Computed values

In5Si (P2/m) by optB86b-vdW → density of states within about 0.4 eV of the Fermi level 0.491 states/eV per atom
ZrTa2C (C2/m) by HSE06 → density of states within about 0.4 eV of the Fermi level 0.402 states/eV per atom
Ag2LiSb (P63/mmc) by r2SCAN+D3(BJ) → density of states within about 0.4 eV of the Fermi level 0.070 states/eV per atom
WAl (P4/nmm) by PBEsol → density of states within about 0.4 eV of the Fermi level 0.509 states/eV per atom, Drude plasma energy (mean over directions) 4.521 eV, Drude plasma energy (in the basal plane) 5.038 eV, Drude plasma energy (along c) 3.248 eV, resistivity times mean free path, ρλ (mean over directions) 13.52 10⁻¹⁶ Ω m², resistivity times mean free path, ρλ (in the basal plane) 10.94 10⁻¹⁶ Ω m²
La8AgAuAl2 (I4/mmm), +3% shear strain between [100] and [001] by r²SCAN → density of states within about 0.4 eV of the Fermi level 0.963 states/eV per atom, energy relative to the unstrained cell 2.247 meV/atom, shear stress 0.787 GPa
SnSi3 (P3m1), on the lattice of GeSi3 by HSE06 → density of states within about 0.4 eV of the Fermi level 0.067 states/eV per atom
La3LuLi4O4 (I4mm), on the lattice of La3LuAg4O4 by AM05 → density of states within about 0.4 eV of the Fermi level 0.469 states/eV per atom
ZrPt6Si4 (P-6m2) by PBEsol (remark: doubtful: the average over energy may be far from the value at the Fermi level itself, and can even change the other way) → density of states within about 0.4 eV of the Fermi level 0.356 states/eV per atom
Ti3In (Fmmm) by PBEsol (remark: doubtful: the average over energy may be far from the value at the Fermi level itself, and can even change the other way) → density of states within about 0.4 eV of the Fermi level 1.143 states/eV per atom
CoGe2 (Cmce) by WC → density of states within about 0.4 eV of the Fermi level 0.450 states/eV per atom
HfRuFeGe (F-43m) by vdW-DF2 → density of states within about 0.4 eV of the Fermi level 0.434 states/eV per atom
Sb4Al3PAs6 (R3m) by r2SCAN+D3(BJ) → density of states within about 0.4 eV of the Fermi level 0.136 states/eV per atom
Pd2AuCu2 (C2/m) by rev-vdW-DF2 → density of states within about 0.4 eV of the Fermi level 0.489 states/eV per atom
ordered AgBr0.5I1.5 (Pm) by rVV10 → density of states within about 0.4 eV of the Fermi level 0.630 states/eV per atom, highest zone-centre vibration of the computed cell 152.8 cm⁻¹
ZrTa2SiC2 (P6_3mc) by LDA → density of states within about 0.4 eV of the Fermi level 0.366 states/eV per atom
MgGaN (P4/nmm) by PBEsol → density of states within about 0.4 eV of the Fermi level 0.077 states/eV per atom
ScCoIr2B2 (Cccm), -2% biaxial strain in the (010) plane by BLYP → density of states within about 0.4 eV of the Fermi level 0.468 states/eV per atom
InAl6Sb3As4 (C2/m), at 2 GPa by vdW-DF-cx → density of states within about 0.4 eV of the Fermi level 0.367 states/eV per atom
Ag2Ge4Sb5As (Cm) by HSEsol+SOC → density of states within about 0.4 eV of the Fermi level 0.115 states/eV per atom
Sc3NiAl4 (Im-3m) by LDA → density of states within about 0.4 eV of the Fermi level 0.677 states/eV per atom, highest zone-centre vibration of the computed cell 382.9 cm⁻¹
VSSe (P3m1) by r2SCAN+D3(BJ) → density of states within about 0.4 eV of the Fermi level 0.251 states/eV per atom, spin polarisation near the Fermi level -25.15 %, largest spin moment on one atom 1.048 μB
Y2FeNi (P4/mmm) by PBEsol → density of states within about 0.4 eV of the Fermi level 1.035 states/eV per atom, spin polarisation near the Fermi level -42.76 %, highest zone-centre vibration of the computed cell 190.1 cm⁻¹, largest spin moment on one atom 1.694 μB
TaZrVN3 (P3) by HSE06 → density of states within about 0.4 eV of the Fermi level 0.226 states/eV per atom
Sc3Ti3Ru2Al4 (I4/mmm), +2.25% shear strain between [100] and [001] by PBEsol → density of states within about 0.4 eV of the Fermi level 0.784 states/eV per atom, energy relative to the unstrained cell 2.096 meV/atom, shear stress 1.836 GPa
Lu2SbTe (C2/m) by optB88-vdW → density of states within about 0.4 eV of the Fermi level 0.395 states/eV per atom
CaCdSi (Cmcm) by r²SCAN → density of states within about 0.4 eV of the Fermi level 0.170 states/eV per atom, highest zone-centre vibration of the computed cell 310.7 cm⁻¹
Ni2InF8 (C2/m) by vdW-DF-cx (remark: not the ground state) → density of states within about 0.4 eV of the Fermi level 0.733 states/eV per atom, spin polarisation near the Fermi level -25.68 %, largest spin moment on one atom 1.299 μB
La2Ni3PdAs4 (C222) by MS-PBEl → density of states within about 0.4 eV of the Fermi level 0.477 states/eV per atom
TaMo2Cu6Al3 (Cmmm) by HSE06 → density of states within about 0.4 eV of the Fermi level 0.283 states/eV per atom, energy of mixing from TaCu2Al and MoCu2Al in the P4/mmm structure -19.42 meV/atom
Ti5Cd (P2/m) by OFR2 → density of states within about 0.4 eV of the Fermi level 1.303 states/eV per atom
W2AgCuAl8 (P312) by r²SCAN → density of states within about 0.4 eV of the Fermi level 0.482 states/eV per atom
In2B5P3As4 (R3m) by PBEsol → density of states within about 0.4 eV of the Fermi level 0.215 states/eV per atom